A (110) film of Mg2AuAg (about 9 Å thick, with Cd for the outermost Ag) was studied in PBEsol+SOC (remark: doubtful), where its mean density of states in a window of roughly ±0.2 eV centred on EF equals 0.316 states/eV per atom.
A (100) film of Ta4Ga2C (about 7 Å thick (on the ordered crystal's own axes), with Ti for the outermost Ta) was studied in GGA-PBEsol, where its mean density of states in a window of roughly ±0.2 eV centred on EF equals 0.728 states/eV per atom.
Within GGA-PBEsol, the (1 0 0) face of orthorhombic Gd2B3C2 in Cmmm (8.5 Å thin film) is found to have a mean density of states in a window of roughly ±0.2 eV centred on EF of 0.418 states/eV per atom, a spin polarization ratio near the Fermi energy of -9.98 % and a largest on-site spin moment of 6.958 μB.
The (0 1 0) face of monoclinic WSb2S in C2/m (6.4 Å thin film) was studied in DFT-LDA, where its mean density of states in a window of roughly ±0.2 eV centred on EF equals 0.408 states/eV per atom.
Within GGA-PBEsol, the (1 1 0) face of tetragonal Mg2Sc2Pd in I4/mmm (9.2 Å thin film) (remark: doubtful) is found to have a mean density of states in a window of roughly ±0.2 eV centred on EF of 0.788 states/eV per atom.
The (10-11) face of trigonal BaGa2Ge2 in P-3m1 (13.4 Å thin film) was studied in BLYP, where its mean density of states in a window of roughly ±0.2 eV centred on EF equals 0.135 states/eV per atom.
The (1 1 0) face of MnP-type palladium monosilicide (4.4 Å thin film) was studied in r²SCAN (remark: doubtful), where its mean density of states in a window of roughly ±0.2 eV centred on EF equals 0.378 states/eV per atom.
Within DFT-LDA, the (1 0 0) face of tetragonal ZrIn2Al in I4/mmm (10.3 Å thin film) (remark: doubtful) is found to have a mean density of states in a window of roughly ±0.2 eV centred on EF of 0.637 states/eV per atom.
Within HSEsol, the (10-11) surface of Ti2V4W3 in P-3m1 (10.2 Å film) is found to have a mean density of states in a window of roughly ±0.2 eV centred on EF of 0.464 states/eV per atom, a spin polarization ratio near the Fermi energy of -22.49 % and a largest on-site spin moment of 2.366 μB.
MnSnSe4 in P2/m was studied in r2SCAN+rVV10, where its mean density of states in a window of roughly ±0.2 eV centred on EF equals 0.164 states/eV per atom, its spin polarization ratio near the Fermi energy equals 39.95 % and its largest on-site spin moment equals 3.425 μB.
The (10-10) face of hexagonal Zr3RhCo2Ga3 in P-62m (6.0 Å thin film) was studied in HSE, where its mean density of states in a window of roughly ±0.2 eV centred on EF equals 0.812 states/eV per atom.
The (11-20) face of hexagonal RuPt in P-6m2 (5.5 Å thin film) was studied in r²SCAN, where its mean density of states in a window of roughly ±0.2 eV centred on EF equals 1.520 states/eV per atom.